Calculated properties

1. wurtzite AlN in No. 186, Ca incorporated on the Al sublattice next to Ge incorporated on the Al sublattice (CaAl–GeAl), charge -1, spin 1/2, about C1 symmetry, nucleus: N with 3 Al at 1.88 to 1.90 Å and 1 Ge at 2.00 Å, 2.0 Å from the atom with the most spin: HSE06 (remark: this charge is never the stable one) local p-channel spin population (PAW-sphere projection) 0.083 electrons